## Fr2HCl(10-10) (space group #166), 8.2 Å film
HSE06 results
surface energy σ: 0.2 J/m2